DFT results

bare molybdenum(110) versus amorphous SiO2, OH coverage 4.1 nm⁻², initial uptake of Mo(C6H6)2 after the inhibitor aniline (100 Pa; a full layer wherever it stays), precursor at 10 Pa
functional: transition-state theory on r2SCAN+rVV10 (no better than guessing on published processes)
remark: this method missed its lab check on sticking probabilities; first steps on ideal surfaces, not a film's selectivity; one patch of a glass that a learned potential made; the limits are for a further step that takes 1 s or no time; the slab has a lower form; this approach missed its lab check on selectivity; uptake on Mo(110) is rough; uptake on SiO2 may be too low
lower estimate of log10 of the relative uptake rate, Mo(110) vs. SiO2, at T = 150 °C: -15.2
lower estimate of log10 of the relative uptake rate, Mo(110) vs. SiO2, at T = 250 °C: -12.4
lower estimate of log10 of the relative uptake rate, Mo(110) vs. SiO2, at T = 350 °C: -10.4
upper limit of the common logarithm of the uptake rate on Mo(110) divided by that on SiO2, 150 °C: -12.3
upper limit of the common logarithm of the uptake rate on Mo(110) divided by that on SiO2, 250 °C: -7.4
upper limit of the common logarithm of the uptake rate on Mo(110) divided by that on SiO2, 350 °C: -4.1